First-principles data

Cu₅Zn₄Sn intermetallic (P4/mmm) was studied in PET-OMAD-S (machine-learned potential), where its heat of formation equals 0.0 eV/atom.